crystal	symmetry	system	method	remark	result
Bi₂In₆Co	P6̄2m	-	DFT (LDA)	doubtful: it includes the strain energy of another functional's geometry	ΔH_f 0.07 eV per atom
VInO₄-V	-	titanium atom occupying an indium lattice site, substitution level 1/4	DFT (LDA)	doubtful: it includes the strain energy of another functional's geometry	substitution energy -4.01 eV
Pt₂NiCo	P1̄	-	hybrid DFT (HSE06)	-	near-Fermi-level density of states (DOS, window half-width ≈ 0.4 eV) 0.282 states/eV per atom; spin polarization near the Fermi level -16.28 %; maximum atom-resolved spin moment 2.320 μ_B
Mn2SnF6	P-31m	(11-20) surface, 5.5 Å film	HSE03	-	electron affinity 2.24 eV
Y3Ag2Ga	C2/m	-	PET-OMAD-S (machine-learned potential)	-	modulus of rigidity (Hill average) 27.85 GPa; E_VRH 73.60 GPa; Poisson's ratio ν_H in the Hill approximation 0.321; longitudinal sound velocity v_l (polycrystalline) 3.964 km/s; transverse acoustic velocity v_T in polycrystalline form 2.034 km/s; Debye characteristic temperature from elastic data 239.6 K
AuNaO₂	Cmcm	(100)-oriented surface, slab thickness = 9.0 Å	HISS	-	theoretical E_g 3.31 eV
AlNbHf₂	P4/mmm	neutral antisite aluminum on the hafnium sublattice, relative to the pure elements, supercell of 32 atoms	optPBE-vdW	doubtful: it includes the strain energy of another functional's geometry	E_form -0.50 eV
Pd₆Y₂B	R3̄m	(0001)-oriented surface, slab thickness = 18.5 Å	vdW-DF3-opt2	-	workfunction 4.55 eV
MnCuSrGe₂	I4̄m2	-	HISS	-	near-Fermi-level density of states (DOS, window half-width ≈ 0.2 eV) 0.164 states/eV per atom; spin polarization near the Fermi level 51.60 %; maximum atom-resolved spin moment 4.143 μ_B
Ni₃PtSr₂Ge₄	P4̄m2	neutral strontium self-interstitial, 30-atom supercell	hybrid DFT (HSE06)	-	near-Fermi-level density of states (DOS, window half-width ≈ 0.4 eV) 0.326 states/eV per atom
CuRuNb	I4mm	tantalum atom occupying a niobium lattice site, substitution level 1/9	DFT (r2SCAN)	-	a-axis lattice constant 3.244 Å; unit cell dimension c 8.286 Å; mean dopant–neighbour distance over the 10 closest atoms 2.690 Å; volume change per atom -0.044 %
Ti4Ir2Co	R-3m	(0001) surface, 13.8 Å film	DFT (r2SCAN)	-	workfunction 3.04 eV